DFT results

HSE06//r2SCAN+rVV10 gives the removal of one surface atom as SiBr(g) on (2×1)-reconstructed Si(100) with one H on every dimer atom after H→Br exchange of 6.8 per nm² (1.18 nm² cell) (remark: not checked against measurements; an upper bound) a removal energy (at the easiest site found, with any ligands taken from the surface) of 5.89 eV.